Simulation summary

Pd3Ag in Cmmm; TM; cell volume per atom: 15 Å^3/atom